Computed values

Q: What does BEEF-vdW give for SrYMg4Pt2 [Amm2] (remark: doubtful: it includes the strain energy of another functional's geometry)?
A: The E_f is -0.62 eV/atom.

Q: What does SevenNet-0 (machine-learned potential) give for Ta4V2MnFe [P4/mmm]?
A: The lowest optical-branch frequency at the BZ center (negative for an imaginary mode) is 22.94 cm⁻¹.

In the lab, ZrS2 (phase not stated) shows a band gap of 1.68 eV (indirect).
Q: What does vdW-DF-C09 give for zirconium disulfide [R-3m]?
A: The calculated band-gap energy is 0.49 eV.

Task: estimate the MVS result for Ga4S3Se2Te [Cm].
Answer: average DOS within approximately ±0.2 eV of the Fermi level 0.121 states/eV per atom

Task: estimate the r²SCAN-L result for LuGa2Al2 [I4/mmm] (+2% biaxial strain in the (001) plane) (remark: doubtful).
Answer: elastic strain energy 5.507 meV per atom

Experiment gives Sc2CdS4 (Fd-3m) a band gap of 2.3 eV (spinel).
Task: estimate the GGA-PBEsol result for Sc2CdS4 [Fd-3m].
Answer: calculated min. direct gap 0.791 eV

Q: What does LDA give for Ba3SnO4 [Amm2]?
A: The electron effective mass is 1.13 m0.

Q: What does optPBE-vdW give for Hf5Se3S [Cm]?
A: The calculated band-gap energy is 0.00 eV.

Task: estimate the PET-OMat-S+D3(BJ) (machine-learned potential) result for NaBaCdSb [F-43m].
Answer: polycrystalline longitudinal sound velocity 2.810 km/s, vt (polycrystal) 1.452 km/s and Debye temperature from elastic wave velocities 152.8 K

Task: estimate the SevenNet-l3i5 (machine-learned potential) result for Ru5Mo3 [P4/mmm] (on the lattice of W5Mo3).
Answer: bulk elastic modulus 165 GPa

Q: What does GGA-PBEsol give for Zr3NbGa2C2 [P-6m2]?
A: The average DOS within approximately ±0.4 eV of the Fermi level is 0.380 states/eV per atom and the energy relative to the P3m1 ordering is 0.057 meV per atom.

Experimentally, As2S3 (phase not stated) at ambient pressure has a smallest direct gap of 2.8 eV (single crystal, absorption).
Q: What does HSEsol give for anorpiment (arsenic(III) sulfide) [P-1] (at 0.5 GPa)?
A: The calculated min. direct gap is 2.777 eV and the optical transition energy (median) is 5.949 eV.

Q: What does r²SCAN give for Ca2HfBiO6 [R3] (+2% uniaxial strain along [1-100])?
A: The calculated band-gap energy is 0.00 eV.

Q: What does r²SCAN give for NbPd2 [Immm] (+2% uniaxial strain along [100])?
A: The maximum distance from Pd to its first-shell neighbors is 2.888 Å and the mean lateral strain ε_lat is -0.664 %.

Q: What does MS-PBEl give for MnRhPd6 [P4/mmm] (remark: doubtful)?
A: The magnetic moment is 0.00 μB/atom.

Q: What does LDA give for C20H14P2O2 [P-1] (remark: doubtful: it includes the strain energy of another functional's geometry)?
A: The E_f is -0.06 eV/atom.